Calculated properties

tetragonal Ag3 K4 Na1 O4 (I-42m) by DFT (PBEsol) → volume 16.7 Å³/atom
trigonal Hg1 Mg2 S8 Zn5 (P3m1) by SG4 → volume 20.7 Å³/atom
tetragonal Ca1 Ir1 Sn1 (P4/nmm), at a pressure of 6 GPa by PET-OMAD-S (machine-learned potential) → volume 20.8 Å³/atom
tetragonal Cd1 La1 Y1 Zn1 (P4mm) by WC → volume 25.1 Å³/atom